Al6CoRu5 in P4/mmm, neutral ruthenium vacancy defect (v_{Ru}) (site 3 of 3), supercell size: 24 atoms
functional: DFT-LDA
density of states within about 0.4 eV of the Fermi level: 0.676 states/eV per atom

CaNb2Ir2 in I4/mmm
functional: r2SCAN meta-GGA
density of states within about 0.4 eV of the Fermi level: 0.490 states/eV per atom